Simulation summary

With r²SCAN, we obtain for Nb3W2Mo2 (space group P-1) (remark: metallic, and in good metals electrons carry most of the heat) a B/G of 2.70, a speed of sound (longitudinal) of 5.48 km s⁻¹, a shear sound velocity of 2.73 km s⁻¹, an average acoustic velocity of 3.06 km s⁻¹, a T_Debye of 357 K and a minimal lattice thermal conductivity (k_min) of 0.94 W/m·K. Calculations on Hf2Pd3Zn2 (space group C2/m) with r²SCAN (remark: metallic, and in good metals electrons carry most of the heat) yield a B/G of 2.91, a speed of sound (longitudinal) of 4.11 km s⁻¹, a shear sound velocity of 1.99 km s⁻¹, an average acoustic velocity of 2.24 km s⁻¹, a T_Debye of 261 K and a minimal lattice thermal conductivity (k_min) of 0.69 W/m·K. Calculations on Ba2SrO3 (space group Fddd) with r²SCAN yield a B/G of 1.88, a speed of sound (longitudinal) of 4.88 km s⁻¹, a shear sound velocity of 2.72 km s⁻¹, an average acoustic velocity of 3.03 km s⁻¹, a T_Debye of 333 K and a minimal lattice thermal conductivity (k_min) of 0.78 W/m·K. Calculations on BaSc3(BO3)4 (space group R32) with r²SCAN (remark: metallic, and in good metals electrons carry most of the heat) yield a B/G of 2.71, a speed of sound (longitudinal) of 7.41 km s⁻¹, a shear sound velocity of 3.69 km s⁻¹, an average acoustic velocity of 4.14 km s⁻¹, a T_Debye of 544 K and a minimal lattice thermal conductivity (k_min) of 1.6 W/m·K.